{"compound": "orthorhombic NbOBr3 (niobium oxytribromide)", "space_group": "Aem2, #39", "method": "rev-vdW-DF2", "electron effective mass [electron masses]": 2.35}